Simulation summary

Formula & Symmetry & Functional & Remark & Result & lab value \\
\hline
perovskite YFO & - & DFT-PBEsol & - & highest magnetic moment on any atom 3.44 μ_B; magnetization 0.00 T; E(lowest non-FM order) − E(FM) -81 meV per magnetic atom & saturation magnetisation = 0.0105 T (orthoferrite, single crystal) \\
V7CaO8 & Fm-3m, no. 225 & r2SCAN+U & - & highest magnetic moment on any atom 2.23 μ_B; magnetization 0.00 T; E(lowest non-FM order) − E(FM) -268 meV per magnetic atom & - \\
Co7Mn & Fm-3m, no. 225 & DFT (r2SCAN) & - & highest magnetic moment on any atom 3.31 μ_B; magnetization 2.07 T; absolute DOS spin polarization at E_F 57 %; E(lowest non-FM order) − E(FM) 123 meV per magnetic atom & - \\
In13Sr19 & P4/m, no. 83 & DFT (r2SCAN) & the magnetic order is undecided & highest magnetic moment on any atom 0.27 μ_B; magnetization 0.01 T; absolute DOS spin polarization at E_F 28 %; E(lowest non-FM order) − E(FM) 0.0 meV per magnetic atom & - \\
NiW2O6 & P42/mnm & r2SCAN+U & - & highest magnetic moment on any atom 1.63 μ_B; magnetization 0.00 T; E(lowest non-FM order) − E(FM) -2 meV per magnetic atom & - \\
Mo8Ni7LiO32 & P2, no. 3 & DFT (r2SCAN) & the magnetic order is undecided & highest magnetic moment on any atom 1.63 μ_B; magnetization 0.12 T; absolute DOS spin polarization at E_F 46 %; E(lowest non-FM order) − E(FM) -2 meV per magnetic atom & - \\
GdGe16PTe30 & P1, no. 1 & r2SCAN+rVV10 & the magnetic order is undecided & highest magnetic moment on any atom 7.04 μ_B; magnetization 0.05 T; E(lowest non-FM order) − E(FM) 0.0 meV per magnetic atom & - \\
Cr2Te3O9 & P6_3/m, no. 176 & DFT (r2SCAN) & - & highest magnetic moment on any atom 2.35 μ_B; magnetization 0.00 T; E(lowest non-FM order) − E(FM) -22 meV per magnetic atom & - \\
LaMgGe & P4/nmm & DFT (r2SCAN) & - & highest magnetic moment on any atom 0.30 μ_B; magnetization 0.13 T; absolute DOS spin polarization at E_F 14 %; E(lowest non-FM order) − E(FM) 29.9 meV per magnetic atom & - \\
Cr3CoCl12 & P2, no. 3 & r2SCAN+U+rVV10 & the magnetic order is undecided & highest magnetic moment on any atom 2.74 μ_B; magnetization 0.30 T; E(lowest non-FM order) − E(FM) 0.0 meV per magnetic atom & - \\
Al4Mn3La12BaS28 & P3, no. 143 & DFT (r2SCAN) & the magnetic order is undecided & highest magnetic moment on any atom 4.29 μ_B; magnetization 0.05 T; E(lowest non-FM order) − E(FM) -73 meV per magnetic atom & - \\
Fe7Ni8Ge8 & F-43m & DFT (r2SCAN) & - & highest magnetic moment on any atom 3.13 μ_B; magnetization 0.84 T; absolute DOS spin polarization at E_F 100 %; E(lowest non-FM order) − E(FM) 62 meV per magnetic atom & - \\
ScMnN & P4/nmm, no. 129 & DFT (r2SCAN) & - & highest magnetic moment on any atom 3.51 μ_B; magnetization 0.01 T; absolute DOS spin polarization at E_F 25 %; E(lowest non-FM order) − E(FM) -227 meV per magnetic atom & - \\
W3HfMnO12 & R-3, no. 148 & hybrid DFT (HSE06) & - & highest magnetic moment on any atom 4.26 μ_B; magnetization 0.00 T; E(lowest non-FM order) − E(FM) -1 meV per magnetic atom & - \\
W18TcS35 & P3m1 & r2SCAN+rVV10 & the magnetic order is undecided & highest magnetic moment on any atom 2.57 μ_B; magnetization 0.04 T; E(lowest non-FM order) − E(FM) 0.0 meV per magnetic atom & - \\
BaFeO4 & Pnma & r2SCAN+rVV10 & - & highest magnetic moment on any atom 1.27 μ_B; magnetization 0.00 T; E(lowest non-FM order) − E(FM) -7 meV per magnetic atom & - \\
Cu3O4 & C2/m, no. 12 & DFT (r2SCAN) & the magnetic order is undecided & highest magnetic moment on any atom 0.25 μ_B; magnetization 0.16 T; absolute DOS spin polarization at E_F 55 %; E(lowest non-FM order) − E(FM) 0.0 meV per magnetic atom & - \\
V2W3Sn & P4/nmm & DFT (r2SCAN) & the magnetic order is undecided & highest magnetic moment on any atom 1.29 μ_B; magnetization 0.00 T; absolute DOS spin polarization at E_F 0.00 %; E(lowest non-FM order) − E(FM) -3 meV per magnetic atom & - \\
Ir7Ho8Si & Pm-3m, no. 221 & DFT (r2SCAN) & 4f moments left out; the magnetic order is undecided & highest magnetic moment on any atom 0.19 μ_B; magnetization 0.00 T; absolute DOS spin polarization at E_F 0.00 %; E(lowest non-FM order) − E(FM) -1 meV per magnetic atom & - \\
nickel gallium oxide (NiGa2O4) & P4_122, no. 91 & DFT (r2SCAN) & the magnetic order is undecided & highest magnetic moment on any atom 1.64 μ_B; magnetization 0.33 T; E(lowest non-FM order) − E(FM) -3 meV per magnetic atom & - \\
BaIr4Al5 & P4/nmm & r2SCAN+rVV10 & the magnetic order is undecided & highest magnetic moment on any atom 0.08 μ_B; magnetization 0.02 T; absolute DOS spin polarization at E_F 1 % & - \\
Ti2RuSn & F-43m & DFT (r2SCAN) & - & highest magnetic moment on any atom 1.24 μ_B; magnetization 0.36 T; absolute DOS spin polarization at E_F 91 %; E(lowest non-FM order) − E(FM) 127 meV per magnetic atom & - \\
Al2Y2C3 & R-3m, no. 166 & DFT (r2SCAN) & the magnetic order is undecided & highest magnetic moment on any atom 0.18 μ_B; magnetization 0.03 T; absolute DOS spin polarization at E_F 30 % & - \\
Ba7Ca8AgO16 & Pm & DFT (r2SCAN) & - & highest magnetic moment on any atom 0.30 μ_B; magnetization 0.00 T; E(lowest non-FM order) − E(FM) -4 meV per magnetic atom & - \\